Task: estimate the r2SCAN+U+rVV10 result for NiVOF5 (space group P1).
Answer: net magnetization 0.00 μB/atom

Task: estimate the DFT-r2SCAN result for Th₃NiRh₂ (space group #63).
Answer: net magnetization 0.00 μB/atom

Q: What does r2SCAN+rVV10 give for RbFeS₂ (space group #5)?
A: The net magnetization is 0.00 μB/atom.

Q: What does DFT-r2SCAN give for La₂SnI₂ (space group #164)?
A: The net magnetization is 0.00 μB/atom.

Task: estimate the DFT-r2SCAN result for Li₂Au₃Tl₂ (space group #191).
Answer: net magnetization 0.00 μB/atom

Task: estimate the DFT-r2SCAN result for Mg₄CdPbBi₂ (space group #160).
Answer: net magnetization 0.00 μB/atom

Q: What does DFT-r2SCAN give for Fe₂CoPd (space group #166)?
A: The net magnetization is 2.10 μB/atom.

Q: What does DFT-r2SCAN give for Ce₂AlGe₂ (space group #127)?
A: The net magnetization is 0.00 μB/atom.

Q: What does DFT-r2SCAN give for TlGaCr2O8 (space group C2/m)?
A: The net magnetization is 0.00 μB/atom.

Task: estimate the DFT-r2SCAN result for AlSI (space group #29).
Answer: net magnetization 0.00 μB/atom

Q: What does r2SCAN+rVV10 give for Pt₃Tl₂Sn (space group #194)?
A: The net magnetization is 0.00 μB/atom.

Q: What does DFT-r2SCAN give for NbTc₃ (space group #225)?
A: The net magnetization is 0.00 μB/atom.

Task: estimate the DFT-r2SCAN result for RbTh₂Se₆ (space group #71).
Answer: net magnetization 0.00 μB/atom

Task: estimate the DFT-r2SCAN result for HfTa2B6 (space group P63/mmc).
Answer: net magnetization 0.00 μB/atom

Q: What does DFT-r2SCAN give for CaMo2O7 (space group Cmme)?
A: The net magnetization is 0.00 μB/atom.

Task: estimate the DFT-r2SCAN result for palladium diantimonide (space group #205).
Answer: net magnetization 0.00 μB/atom

Q: What does DFT-r2SCAN give for ZrTaAs (space group #139)?
A: The net magnetization is 0.00 μB/atom.

Task: estimate the DFT-r2SCAN result for Pb₃La₂Nd₄O₆ (space group #139) (remark: 4f moments left out).
Answer: net magnetization 0.00 μB/atom

Q: What does DFT-r2SCAN give for KSrPd₂Ge₂ (space group #4)?
A: The net magnetization is 0.00 μB/atom.

Task: estimate the r2SCAN+rVV10 result for BaHfS3 (space group Pnma).
Answer: net magnetization 0.00 μB/atom

Q: What does DFT-r2SCAN give for Cs₂HgSn₂ (space group #111)?
A: The net magnetization is 0.00 μB/atom.

Q: What does DFT-r2SCAN give for ZrNb₂Ni₂B₄ (space group #71)?
A: The net magnetization is 0.00 μB/atom.

Task: estimate the r2SCANh result for KRuO₃ (space group #194).
Answer: net magnetization 0.00 μB/atom

Task: estimate the DFT-r2SCAN result for As8P8Te4 (space group P21/c).
Answer: net magnetization 0.00 μB/atom